Cs2NaLuF6 (Fm-3m) by HSE06 hybrid DFT → calculated bandgap 8.85 eV
CuCoF6 (R-3) by HSE06 hybrid DFT → calculated bandgap 2.92 eV
Na2ZnSiTe4 (I-42m) by HSEsol → calculated bandgap 1.12 eV
CsCuI2 (I-42d) by HSE06 hybrid DFT → calculated bandgap 2.82 eV
AuBrF (I-42d) by HSE06 hybrid DFT → calculated bandgap 2.17 eV
K2Ni2CrF9 (P4mm) by DFT (PBE) → calculated bandgap 0.00 eV
AgRhP2Se6 (P-31c) by HSE06 hybrid DFT → calculated bandgap 1.49 eV
AcPtSb (P63/mmc) by r2SCAN+rVV10 → calculated bandgap 0.00 eV
K5Na7O6 (P1) by r2SCAN meta-GGA → calculated bandgap 2.22 eV
BaHF3 (P21/m) by G0W0 with spin-orbit coupling → calculated bandgap 11.52 eV
LiCu2Ga (P63/mmc) by r2SCAN meta-GGA → calculated bandgap 0.00 eV
Cs2MgAs2 (Ibam) by HSE06 hybrid DFT → calculated bandgap 0.74 eV
AgHg2Xe2I5 (Cm) by HSE06 hybrid DFT → calculated bandgap 2.20 eV
MnPd2O6 (Pm) by r2SCAN+U → calculated bandgap 0.95 eV
LuAlB4 (Cmmm) by r2SCAN meta-GGA → calculated bandgap 0.00 eV
CaAl2O(BO3)2 (R-3c) by evGW0 → calculated bandgap 8.72 eV